First-principles data

amorphous In-Ga-Zn-O (In:Ga:Zn = 1:2:1), O atom (bonded to 2 Ga and 1 Zn; 2.58 Å from the defect) at interstitial H (charge -1; as H on metal; nearest metals Ga at 1.6 Å, Ga at 2.7 Å, Zn at 2.7 Å, Zn at 3.0 Å and Zn at 3.3 Å) | HSE06 on r2SCAN geometries (remark: such values missed their lab check; a learned potential made the glass; usually not the lowest form at this charge) | C_Q (e²qQ/h) of ¹⁷O: 4.79 MHz
the reaction MoO2(acac)2* + O* → MoO2(CH3C(O)CHC(CH2)O)(acac)* + OH* on Mo(111), acac: acetylacetonate | optB88-vdW//rev-vdW-DF2 (remark: the same calculation in rev-vdW-DF2 missed its lab check) | barrier height from the separately adsorbed reactants: 0.87 eV
HCl-dosed m-WO3(001), initially clean, at an uptake of 1.8 HCl nm⁻², reaction HCl(g) → HCl(surface, split or whole), 1.08 nm² cell | HSE06//r2SCAN+rVV10 (remark: not checked against measurements) | mean reaction energy between zero coverage and this coverage: -0.44 eV | coverage-averaged reaction energy, 0.9 nm⁻² → this coverage: -0.65 eV
C (space group Fd-3m), decohesion at a (111) layer of interstitial lithium atoms, 4.56 Li per nm² or 1 per 4 primitive cells of the plane, neutral cell, cut between atomic planes 1.54 Å apart | r²SCAN (remark: not checked against measurements) | rigid ΔW_sep per Li atom (doped minus pure crystal): -7.05 eV | maximum traction under rigid separation: 58.3 GPa | relative change in cohesive strength (peak traction) vs. the pure crystal: -45.5 %
low quartz (SiO2), complex formed by an O interstitial and Zr incorporated on the Si sublattice, charge -1, spin 1/2, about C1 symmetry, nucleus: Si with 5 O at 1.66 to 1.79 Å, 1.79 Å from the atom with the most spin | HSE06 (remark: the isotropic part lacks core polarization) | ²⁹Si A-tensor principal component of least magnitude: 39.8 MHz | intermediate-magnitude principal value of the ²⁹Si hyperfine tensor: 43.1 MHz | ²⁹Si A-tensor eigenvalue of greatest magnitude: 44.2 MHz
ZrSi2 (space group Cmcm), He migration by the interstitial mechanism | PBEsol on rescaled r2SCAN geometries (remark: not checked against measurements; reaching this path from the most stable site may cost more) | classical migration barrier in the [001] direction (no zero-point correction): 1.26 eV | migration energy Em along [001] including r2SCAN ZPE: 1.22 eV
C on Si's site near the interface of nitrided SiO2 on the polar faces of 4H-SiC, 0.9 Å into the amorphous SiO2 from interface 2, the C face, (000-1), of 4H-SiC against nitrided SiO2, at a site bonded to 1 C + 3 O | r²SCAN (remark: one site in one model; one charge is only metastable; includes a wider rearrangement of the stack; not converged with the cell's size; the same calculation in HSE06 missed its lab check) | thermodynamic transition level ε(+2/0) relative to the 4H-SiC valence band maximum: -0.75 eV
defect complex of C_O and H near the interface of amorphous HfO2 on amorphous In3GaZn2O8, 2.5 Å into the amorphous In3GaZn2O8 from interface 1 | HSE06 (remark: one site in one model; this method missed its lab check) | C-13 A_iso for the atom with the most unpaired spin in the 0 charge state: 66.8 MHz